We ran HSE06 on r2SCAN geometries on an O atom (bonded to 3 In; 3.23 Å from the defect) at an O vacancy (charge 0; the missing O was bonded to 4 In; nearest metals In at 1.8 Å, In at 2.0 Å, In at 2.4 Å, In at 2.7 Å and In at 3.6 Å) in amorphous mixed oxide of indium, gallium and zinc in the atomic proportions 4:1:1 (remark: such values missed their lab check; a learned potential made the glass; it may ionize in a larger cell) and found that its ¹⁷O C_Q is 4.57 MHz.
We ran r2SCAN with semicore states on an O atom (bonded to 3 In and 1 Zn at 2.07 to 2.20 Å) in amorphous mixed oxide of indium, gallium and zinc in the atomic proportions 2:1:1 (quenched, defect-free, sample ID 8) (remark: such values missed their lab check; a learned potential made the glass) and found that its ¹⁷O C_Q is -1.83 MHz.